- W3MoSe8 [P-6m2], -2% biaxial strain in the (0001) plane: GFN1-xTB (tight binding) energy relative to the unstrained structure 9.304 meV atom⁻¹, mean in-plane stress (negative in compression) -4.054 GPa
- beta-cristobalite silicon dioxide [Fd-3m], -1.2% uniaxial deformation along [111]: PET-OMAD-S+D3(BJ) (machine-learned potential) energy relative to the unstrained structure 1.505 meV atom⁻¹, uniaxial stress (+ tensile, − compressive) -2.351 GPa
- Nb2TiVS8 [Cm], +3% biaxial strain in the (001) plane, other dimensions held: PET-OMat-S (machine-learned potential) energy relative to the unstrained structure 16.73 meV atom⁻¹, mean in-plane stress (negative in compression) 3.698 GPa
- Mg7SiN6 [Ibam], +1.6% biaxial strain parallel to (001), zero out-of-plane strain: MACE-MPA-0+D3(BJ) (machine-learned potential) energy relative to the unstrained structure 5.658 meV atom⁻¹, mean in-plane stress (negative in compression) 4.888 GPa